Simulation summary

crystal; space group; case; theory; remark; total magnetic moment per atom [μB/atom]
vanadium hafnium sulfide VHfS4; #10; -; DFT (LDA); -; 0.14
TiFeCoNi intermetallic; #25; on the lattice of MnFeCoNi; DFT-r2SCAN; doubtful; 0.71
MnSeTe3Zn3; #38; at 1 GPa; DFT (LDA); -; 0.62
PdNi intermetallic; #166; -; DFT-PBE; -; 0.53